First-principles data

[ωB97X-D3(BJ)] gaseous NbCl4(NHMe)⁺, doublet, cation of: tetrachloro(methylamido)niobium (remark: the ion is at best metastable): Nb–Cl distance (center to ligand) = 2.226 angstrom, Nb–N interatomic distance = 2.282 angstrom, minimum Cl-Nb-Cl angle = 97 degrees, ∠(Cl–Nb–Cl)_max = 119 degrees, Cl-Nb-N bond angle (min.) = 82 degrees, largest chlorine–niobium–nitrogen bond angle = 180 degrees
[TASK] an O vacancy with added H near the interface of HfO2 on Si(001), 0.3 Å into the amorphous HfO2 from interface 1, the upper (001) face of Si against HfO2 (remark: one site in one model; a metastable level in HSE06; the passivant doesn't stay bonded at the defect; the defect moves or rebonds away from this site; its depth differs with its charge; the same calculation in HSE06 missed its lab check): +2/+1 trap level above the silicon valence band edge = 0.12 eV
[RPBE] B20 CoSi, zinc substituting for cobalt (remark: not checked against measurements): Ω_rel = 6.0 Å3, formation energy sensitivity to equibiaxial tensile strain in the (001) plane, ∂E_form/∂ε = -93 meV/%, strain derivative of the defect formation energy under uniaxial tension along [100] = -33 meV/%
[r2SCAN+rVV10//rev-vdW-DF2] the reaction Ir(MeCp)(chd)* + O* → Ir(MeCp)* + cyclo[CH(O)CHCH2CH2CHCH]* on Ir(211), chd: 1,3-cyclohexadiene (remark: this method puts whole depositions too far uphill): ΔE of reaction with adsorbates at infinite separation = 0.04 eV
[r2SCAN] amorphous InGaO_x (In/Ga = 2/1), O atom (bonded to 2 In and 2 Ga at 1.90 to 2.46 Å), defect-free, melt-quenched sample 2 (remark: such values missed their lab check; a learned potential made the glass): nuclear quadrupole coupling constant C_Q of ¹⁷O = -3.92 MHz, η (EFG) = 0.59
[scalar-relativistic CCSD(T)] single gas-phase pair of neutral Ar and Mn atoms, lowest electronic state found, relative to the separated-atom limit (remark: not checked against measurements): potential energy of interaction with the atoms 1.2 Å apart = 34.83 eV, potential energy of interaction with the atoms 1.3 Å apart = 24.36 eV, potential energy of interaction with the atoms 1.4 Å apart = 17.24 eV, potential energy of interaction with the atoms 1.5 Å apart = 12.11 eV, potential energy of interaction with the atoms 1.6 Å apart = 8.510 eV, potential energy of interaction with the atoms 1.8 Å apart = 4.356 eV
[r2SCAN+rVV10] sp²-bonded amorphous phase of BN, reaction B-N + NH3 → B-NH2 + H-N of one molecule with one B-N bond, bond selected as typical, B–N distance 1.46 Å, first shell of 3 N for the attacked B and 3 B for the leaving N, B–N–B angles involving the bond 106°, 128° (remark: this method missed its lab check on reaction energies; the glass is a bond-switching model; other bonds change too): change in Gibbs free energy on reaction at 1 bar per gaseous species and 25 °C = 0.78 eV, change in Gibbs free energy on reaction at 1 bar per gaseous species and 400 °C = 1.43 eV, change in Gibbs free energy on reaction at 1 bar per gaseous species and 900 °C = 2.26 eV
[r2SCAN] cubic Mo (Im3̄m), substitutional rhodium: defect relaxation volume (216-site supercell) = -1.7 Å3, d_min(defect–Mo) = 2.77 angstrom, Bader charge on the Rh point-defect atom = -0.95 e
[HSE06] an O vacancy near the interface of amorphous SiO2 on amorphous InGaZnO4, 4.3 Å into the amorphous SiO2 from interface 2, at a site bonded to 2 Si (remark: one site in one model; includes a wider rearrangement of the stack; not converged with the cell's size; this method missed its lab check): Hubbard U of the defect level, U_eff, with q = +1 as the middle charge state = -3.48 eV
[B3LYP-D4/C-PCM] first intermediate in the aqueous cleavage of the Si-O bond of Si(CH3)(OH)2-OH (a cluster model of a low-k organosilicate) by HF with H3O⁺, 3 further explicit waters, etchant at 1 mol/L, its parts already together, associative path; at this point: adduct: internuclear distance of the scissile Si–O bond to the leaving group = 1.668 angstrom, new Si–F bond length = 1.707 angstrom, angle between the newly formed bond and the leaving-group bond = 94 degrees
[rev-vdW-DF2] cyclo-C(CH₂CH₂)CH(O)CHCHCHCH adsorption structure on Ru(101̄1): d(C_ads–Ru_surf), shortest = 2.13 angstrom, d(H_ads–Ru_surf), shortest = 1.91 angstrom, d(O_ads–Ru_surf), shortest = 2.09 angstrom, d(C–H) in the adsorbate = 1.17 angstrom, longest C–C bond in the adsorbed species = 1.53 angstrom, d(C–O) in the adsorbate = 1.46 angstrom
[r2SCAN+rVV10] clean Ge(001)-2×1, reaction SiH4(g) → SiH3* + H* (dissociative adsorption; SiH3 goes to the P atom and H to the Ge atom) at the two atoms of one dimer (bare Ge and bare P), 2.56 nm² cell: d(Si-P) of the new bond, product = 2.25 angstrom, d(H-Ge) of the new bond, product = 1.55 angstrom
[HSE06 ΔSCF on r2SCAN+rVV10 geometries] pristine (0001) facet of α-phase Al₂O₃, Si atom (in SiH2; bonded to 2 H, and to 3 O of the surface) of reacted SiH2Cl2 (split into SiH2 (on O) and 2 × Cl (on Al)), areal coverage of 0.73 per square nanometer (remark: its lab check passed, but had no case like this; other products may be lower): Si 2p3/2 core ionization energy (relative to the vacuum level of the surface with no adsorbate, calibrated using one experimental peak) = 106.61 eV
[ωB97X-D3(BJ)] the gas-phase abstraction SiH2Cl2 + CH3 → SiH2Cl + CH3Cl: activation entropy ΔS‡ at 298 K and 1 bar for the doublet pathway from isolated reactants = -102.4 J/(mol K), ZPE contribution to ΔH‡ relative to the separated reactants on the doublet surface = 9.6 kJ mol⁻¹
[harmonic transition-state theory on RPBE//rev-vdW-DF2] amidinate ligand transfer to the Cu(111) surface (AlH(Me-amd)* → AlH* + Me-amd*), Me-amd: N,N'-dimethylacetamidinate (remark: DFT didn't follow the whole path): log10 of the rate constant of the forward reaction in s⁻¹ at 200 °C = -6.4, log10 of the rate constant of the forward reaction in s⁻¹ at 300 °C = -3.3, log10 of the rate constant of the forward reaction in s⁻¹ at 400 °C = -1.0, log10 of the backward rate constant in site⁻¹ s⁻¹ at 300 °C and unit coverages = 10.7
[PBEsol on HSE06 geometries] zinc-blende Si₀.₅Ge₀.₅ (F4̄3m), phosphorus substituting for germanium paired with a silicon vacancy defect, an ordered alloy, charge -2, spin 1/2, about Cs symmetry, nucleus: Ge with 3 Si at 2.42 to 2.47 Å, with the most spin, mean of 2 alike (remark: the isotropic part lacks core polarization): isotropic ⁷³Ge hyperfine constant = -157 MHz, b(⁷³Ge) (hyperfine tensor with A∥ = a + 2b) = -5.42 MHz
[DD-r2SCAN] GaAs, copper substituting for gallium paired with an arsenic vacancy defect, most favourable atomic arrangement for each defect charge: relaxation volume in charge state +1 with the Fermi level at the valence band maximum = 13.1 Å3, trace of the relaxation volume tensor for q = +1, EF at the CBM = 31.3 Å3, sensitivity of the defect formation energy to biaxial tensile strain in the (001) plane, charge state +1, electron chemical potential at the VBM = -70 meV/%, minimum ∂E_form/∂ε over orientations, uniaxial tension along [110] with lateral relaxation, charge state +1, Fermi level at Ev = -52 meV/%, max ∂E_form/∂ε for [110] uniaxial stress, tension positive, maximum taken over orientations, charge state q = +1, εF = VBM = -16 meV/%
[r2SCAN+rVV10//rev-vdW-DF2] surface reaction CH₃OH_ads → CH₂OH_ads + H_ads on Al₃Sc(111), Al/Sc termination (remark: not checked against measurements): ΔE of reaction with adsorbates at infinite separation = 0.10 eV
[r2SCAN+rVV10] P21/c ZrO₂ with 6.25% of the cations replaced by Ga, charge-balanced by O vacancies at 1.56% site concentration, film constrained in plane to the (111) net of the polar phase, biaxially strained by +2%, own lowest-energy orientation, alloy modeled by one Zr₃₀Ga₂O₆₃ SQS: effective coordination number (ECN) of Ga = 5.1, mean interatomic distance from Ga to its bonded neighbors = 1.991 angstrom, effective coordination number (ECN) of Zr = 6.6, mean interatomic distance from Zr to its bonded neighbors = 2.135 angstrom, effective coordination number (ECN) of O = 3.3, mean interatomic distance from O to its bonded neighbors = 2.123 angstrom
[rev-vdW-DF2] elementary step CHCHCHCHC* + O* → CCHCHCHC* + OH* on Co(0001) (remark: not checked against measurements): ΔE of reaction with adsorbates at infinite separation = -0.02 eV
[RPBE] a 3-atom Pt cluster on bare cubic TaN(100), distorted, lowest form found, unreacted with the surface (remark: the same calculation in r2SCAN+rVV10 missed its lab check; rests on an intact structure that is metastable against reacting with the surface; a soft, vacancy-free slab, unlike the real crystal): energy to remove one atom from the cluster as an isolated adatom = 0.85 eV
[PBEsol on HSE06 geometries] interface model of orthorhombic HfO₂(100) on a-Al₂O₃, model's 5 O atoms bonded to two Al and two Hf in the amorphous Al2O3 in a stack (remark: atoms' shifts narrowly missed their lab check; one small model of the interface; the band offset between the layers probably has the wrong sign): mean initial-state O 1s binding-energy shift (relative to the mean line inside the orthorhombic HfO2) = -0.06 eV, lowest initial-state O 1s binding-energy shift (relative to the mean line inside the orthorhombic HfO2) = -0.27 eV, highest initial-state O 1s binding-energy shift (relative to the mean line inside the orthorhombic HfO2) = 0.36 eV
[PBEsol on r2SCAN+rVV10 geometries] a shorted capacitor of polar (Pca21) Hf0.5Zr0.5O2 (001) between W(110) electrodes, 8 cation planes thick, ordered alloy, bcc W strained to fit the film, abrupt single-domain model, polarization counted from cubic fluorite, with 1/2 O removed for each outermost cation at its top interface, polarized toward the top interface (remark: the same calculation in HSE06 missed its lab check): n-type SBH (polarization away from the interface) = 1.28 eV, φBn at the interface where P points from the film into the electrode = 0.87 eV, Schottky barrier for holes ΦBp (P away from the contact) = 2.77 eV, depth of the valence-band maximum below the electrode Fermi level (P toward the interface) = 3.18 eV
[ωB97M-V//ωB97X-D3(BJ)] the gas-phase dissociative electron attachment e⁻ + GeS2 → GeS + S⁻ (remark: not checked against measurements): thermodynamic threshold (T = 0 K) = 0.51 eV